Computed values

With rev-vdW-DF2, we obtain for the reaction Si2H6* → SiH3SiH2* + H* on Si-terminated tetragonal MoSi2(112) precovered with 4.0 PF3 per nm² (1.24 nm² cell) (remark: the layer has a lower arrangement that the search missed; the surface itself rearranges; counts from the reactant's rearranged layer; the top may be too high, as its layer is in a higher form than the reactant's; the search may have missed a lower arrangement of the layer) a transition-state Si–H bond length for the bond being broken of 1.66 Å, an imaginary frequency of the transition state (magnitude, rigid slab) of 137 cm-1, a total net Bader charge of the adsorbed species in the TS geometry of -0.12 e and a ΔZPE‡ (forward) of -0.04 eV.